Calculated properties

Electrons in NaH [Fm-3m] was studied in HSE06 with spin–orbit coupling, where its Seebeck coefficient α for a doping density of 1e+18/cm³ at 300 K equals -545 μV/K, its Seebeck coefficient α for a doping density of 1e+19/cm³ at 300 K equals -348 μV/K, its Seebeck coefficient α for a doping density of 1e+20/cm³ at 300 K equals -164 μV/K and its Seebeck coefficient α for a doping density of 1e+21/cm³ at 300 K equals -45 μV/K.

Within r2SCAN with spin–orbit coupling, CoPZr [Pnma] (remark: The undoped crystal's own electrons and holes change the coefficient by 10 μV/K or more up to 10²¹ per cm³ at 300 K, up to 10²¹ at 600 K and up to 10²¹ at 900 K, and the second set's often at heavier doping and lower temperature too. Those values, of which some even have their sign reversed, hang on the overlap, and on giving electrons and holes the same relaxation time. r2SCAN can close a real gap. HSE06 gives these bands no gap) is found to have a c-axis electrical conductivity per relaxation time σ/τ of the undoped material at 300 K of 19 ×10¹⁸ per Ω m s, a c-axis electrical conductivity per relaxation time σ/τ of the undoped material at 600 K of 28 ×10¹⁸ per Ω m s and a c-axis electrical conductivity per relaxation time σ/τ of the undoped material at 900 K of 37 ×10¹⁸ per Ω m s.

Cu2EuGaO7Sr2 [Ima2] was studied in r2SCAN meta-GGA, where its rms vibrational amplitude of strontium along a single axis at T = 0 K equals 0.041 angstrom, its rms vibrational amplitude of europium along a single axis at T = 0 K equals 0.031 angstrom, its rms vibrational amplitude of copper along a single axis at T = 0 K equals 0.039 angstrom, its rms vibrational amplitude of gallium along a single axis at T = 0 K equals 0.038 angstrom and its rms vibrational amplitude of oxygen along a single axis at T = 0 K equals 0.059 angstrom.

GdTe2Tl [R-3m] was studied in r2SCAN+rVV10 (remark: without LO-TO splitting), where its highest optical phonon frequency at Γ equals 142 cm⁻¹.

Within r2SCAN with spin–orbit coupling, n-type carriers in GeIn3O6 [Cmc2_1] (remark: The undoped crystal's own electrons and holes change the coefficient by 10 μV/K or more up to 10²¹ per cm³ at 300 K, up to 10²¹ at 600 K and up to 10²¹ at 900 K, and the second set's often at heavier doping and lower temperature too. Those values, of which some even have their sign reversed, hang on the overlap, and on giving electrons and holes the same relaxation time. r2SCAN can close a real gap. HSE06 gives these bands no gap) is found to have a Seebeck coefficient α for a doping density of 1e+18/cm³ at 300 K of 0 μV/K, a Seebeck coefficient α for a doping density of 1e+19/cm³ at 300 K of 0 μV/K, a Seebeck coefficient α for a doping density of 1e+20/cm³ at 300 K of 0 μV/K and a Seebeck coefficient α for a doping density of 1e+21/cm³ at 300 K of 1 μV/K.

C12H12N2O6 [P-1] was studied in r2SCAN+rVV10 (remark: without LO-TO splitting), where its highest optical phonon frequency at Γ equals 3239 cm⁻¹.

Within r2SCAN+rVV10, DyAgTe2 [P-421m] (at 300 K) is found to have a lattice thermal conductivity of 1.2 W m⁻¹ K⁻¹, an isotope-pure lattice thermal conductivity (LTC) of 1.2 W m⁻¹ K⁻¹, a κph with boundary scattering for 100 nm grains of 0.84 W m⁻¹ K⁻¹, a lattice thermal diffusivity of 0.86 mm²/s, a constant-volume volumetric heat capacity ρc_v of 1.40 MJ/(m³ K) and a heat-capacity-weighted mean anharmonic linewidth relative to frequency (%) of 5.1.

Mg5ZnO6 [C2/m] was studied in r2SCAN meta-GGA, where its peak center of the strongest Raman line equals 528 cm⁻¹, its percent area of the most intense Raman band equals 18, its absolute Raman efficiency of the dominant peak equals 3.1 ×10⁻⁹ per cm per sr, its spectrally integrated Raman efficiency (all bands) equals 17 ×10⁻⁹ per cm per sr and its mean optical dielectric constant equals 3.23.